Computed values

HSE run on monoclinic HfO₂ (P2₁/c), silicon–silicon complex (Si_{Hf}–Si_{Hf}), charge +1, spin 1/2, about C1 symmetry, nucleus: Hf with 7 O at 2.01 to 2.27 Å, 2.27 Å from the atom with the most spin (remark: the isotropic part lacks core polarization) finished: isotropic component of the ¹⁷⁷Hf hyperfine tensor = -21.5 MHz, dipolar ¹⁷⁷Hf hyperfine coupling constant T (A∥ = a_iso + 2T) = -1.01 MHz
r2SCAN on HSE06 geometries run on ZrHfO₄ (Pc), yttrium atom occupying a zirconium lattice site (Y_{Zr}), polar orthorhombic phase, Hf and Zr in alternate (001) planes, charge +1, spin 1, about C1 symmetry, nucleus: Hf with 7 O at 2.05 to 2.22 Å, 3.69 Å from the atom with the most spin (remark: a lower, rearranged state exists; the isotropic part lacks core polarization) finished: isotropic component of the ¹⁷⁷Hf hyperfine tensor = -10.5 MHz, dipolar ¹⁷⁷Hf hyperfine coupling constant T (A∥ = a_iso + 2T) = 0.30 MHz